compound; system; method; remark; ΔEB(Ti 2p3/2) relative to the substrate line [eV]
hydroxylated anatase TiO2(001) at a terminal OH coverage of 4.7 nm⁻²; "surface Ti atom (bonded to 6 O; 1.5 Å below the adsorbate-free surface's top heavy atom; Ti-O 1.83 to 2.18 Å) beside intact adsorbed ZrCl4, at a coverage of 0.78/nm²"; PBEsol ΔSCF on r²SCAN+rVV10 geometries; "its lab check passed, but had no case like this; the real surface's full reconstruction is left out; less sure, as electrons probably drifted into a level that the hole pulls down; less sure for a transition metal in a compound"; -0.02